GaAlPAs (Pmm2), neutral antisite Ga on the As sublattice (Ga_As), 32-site supercell | PBE0-1/3 (remark: doubtful) | computed width of the largest electronic gap close to E_F: 0.389 eV | cell spin magnetic moment: 0.500 Bohr magnetons | largest on-site spin moment: 0.097 Bohr magnetons